Computed values

Calculations on a single In adatom at an A step (with a square microfacet) of Ru(0001) with PBEsol (remark: the same calculation in r2SCAN+rVV10 missed its lab check on barriers) yield an upper-terrace diffusion barrier (hopping) of 0.091 eV, an activation energy for adatom hopping along the foot of the step of 0.402 eV, a step-descent barrier by hopping, from the upper step edge of 0.159 eV and a saddle-point energy for hopping down the step relative to the terrace-diffusion saddle point of 0.273 eV.

Calculations on a lone Co adatom at a step of Nb(110) whose edge runs along a close-packed row with RPBE (remark: the same calculation in r2SCAN+rVV10 missed its lab check on barriers; functionals disagree on its spin; the slab's magnetism may be an artefact) yield an upper-terrace diffusion barrier (hopping) of 0.357 eV, an activation energy for adatom hopping along the foot of the step of 0.392 eV, a step-descent barrier by hopping, from the upper step edge of 1.064 eV, a saddle-point energy for hopping down the step relative to the terrace-diffusion saddle point of 0.737 eV, a push-out barrier for step descent, from the upper edge of 0.440 eV and an ESB for descent by exchange (descent transition state relative to terrace transition state) of 0.113 eV.